Within DD-PBE0 on HSE06 geometries, a Ga dopant on a P site (GaP) in InP (charge 0, spin 1, about C3v symmetry, nucleus: In with 4 P at 2.56 Å, 6.46 Å from the atom with the most spin, mean of 6 alike) (remark: the ground state is unsure; the isotropic part lacks core polarization) is found to have an isotropic ¹¹⁵In hyperfine coupling a of 19.8 MHz and an axial ¹¹⁵In hyperfine coupling b (A∥ = a + 2b) of 3.81 MHz. Within PBEsol on HSE06 geometries, W on In's site next to Zn on Ga's site in InGaZnO4 in P2/m (Ga and Zn ordered in rows, charge +1, spin 1/2, on the In site with 6 O at a mean 2.19 Å, about C1 symmetry, nucleus: In with 6 O at 2.14 to 2.31 Å, 3.34 Å from the atom with the most spin, mean of 2 alike) (remark: the isotropic part lacks core polarization) is found to have an isotropic ¹¹⁵In hyperfine coupling a of 663 MHz and an axial ¹¹⁵In hyperfine coupling b (A∥ = a + 2b) of 5.43 MHz. Within HSE06 hybrid DFT, In on Ga's site next to a vacancy of Ga in β-Ga2O3 in C2/m (charge -2, spin 1/2, on the Ga site with 4 O at a mean 1.84 Å and the Ga site with 6 O at a mean 2.00 Å, about Cs symmetry, nucleus: In with 6 O at 2.08 to 2.23 Å, part of the defect, 6.8 Å from the atom with the most spin) (remark: the isotropic part lacks core polarization) is found to have an isotropic ¹¹⁵In hyperfine coupling a of -0.33 MHz and an axial ¹¹⁵In hyperfine coupling b (A∥ = a + 2b) of 0.04 MHz. Within r²SCAN on HSE06 geometries, a N dopant on an O site neighboring a N dopant on an O site (NO–NO) in bixbyite In2O3 (charge +2, spin 1, about C2 symmetry, nucleus: In with 5 O at 2.11 to 2.20 Å and 1 N at 2.47 Å, 2.47 Å from the atom with the most spin, mean of 2 alike) (remark: the isotropic part lacks core polarization) is found to have an isotropic ¹¹⁵In hyperfine coupling a of 74.6 MHz and an axial ¹¹⁵In hyperfine coupling b (A∥ = a + 2b) of 9.07 MHz.